First-principles data

L12 Ni₃Si(110) on trigonal La₂O₃(0001) / r2SCAN+rVV10 / shortest interatomic distance across the interface: 1.92 Å / interface dipole: 1.52 eV
Zn0.1875Mg0.8125Se0.9375Te0.0625/Zn0.5Cd0.5Se on InP(001) / HSE06 + spin-orbit coupling / conduction band offset ΔE_c (positive if lower in Zn₀.₁₈₇₅Mg₀.₈₁₂₅Se₀.₉₃₇₅Te₀.₀₆₂₅): -0.795 eV / valence band offset ΔE_v (positive if lower in Zn₀.₅Cd₀.₅Se): -0.412 eV / computed band gap E_g of Zn₀.₁₈₇₅Mg₀.₈₁₂₅Se₀.₉₃₇₅Te₀.₀₆₂₅: 2.96 eV / computed band gap E_g of Zn₀.₅Cd₀.₅Se: 1.75 eV